First-principles data

When Te on Sb's site at the Sb core of the 90° Shockley partial in AlSb (F-43m) (Burgers vector 1/6⟨112⟩, line along ⟨110⟩, glide plane (111), core structure: glide set, with the double-period reconstruction, one defect per 17.5 Å of line) is calculated with r2SCAN, the d_NN(Te), bulk, q = +1 is 2.77 Å and the Löwdin charge of Te in the bulk, charge state +1 is 0.12 e.